Computed values

Formula  Symmetry  Method  Formation enthalpy [eV per atom]
MnRhNiSn  F-43m  DFT (PBE)  -0.24
TiNbO4  I41/a  SevenNet-0 (machine-learned potential)  -2.69